Calculated properties

| Compound | System | Method | Remark | Minimum segregation energy over all sites, relative to the most stable bulk Ru site (negative if bound) [eV] |
|---|---|---|---|---|
| Cu at a (10-13)[1-210] STGB in hcp Ru | 1.5 solute atoms per nm² | PBEsol | the same calculation in r2SCAN missed its lab check | -0.62 |